DFT results

When the metathesis reaction RuCl4 + AlI3 → RuCl3I + AlClI2 in the gas phase is calculated with ωB97M-V//ωB97X-D3(BJ) (remark: not checked against measurements; a ground state's spin is unsure), the transition-state enthalpy at 298 K (relative to the separated reactants, singlet path, step 2 of 2) is -83.0 kJ/mol. When the gas-phase ligand exchange Co(CH2CHCH2)(CO)3 + TiCl4 → CoCl(CO)3 + Ti(CH2CHCH2)Cl3 is calculated with ωB97M-V//ωB97X-D3(BJ) (remark: not checked against measurements), the transition-state enthalpy at 298 K (relative to the separated reactants, triplet path, step 1 of 2) is 86.3 kJ/mol.